Computed values

ordered Hf0.2Zr0.4Ti0.4N(110) (space group I4mm), 4.4 Å thick layer / DFT (r2SCAN) (remark: doubtful: it includes the strain energy of another functional's geometry) / specific surface energy: 1.50 J m⁻²
ordered AlP0.2As0.2Sb0.6(100) (space group Imm2), 8.4 Å thick layer / r2SCAN+D3(BJ) (remark: doubtful: it includes the strain energy of another functional's geometry) / specific surface energy: 0.82 J m⁻²
Ti2In3(110) (space group P4/m), 9.5 Å thick layer / hybrid DFT (HSE06) (remark: doubtful: it includes the strain energy of another functional's geometry) / specific surface energy: 1.37 J m⁻²
LaCuS2(11-20) (space group P3m1), 12.1 Å thick layer / DFT (r2SCAN) / specific surface energy: 0.53 J m⁻²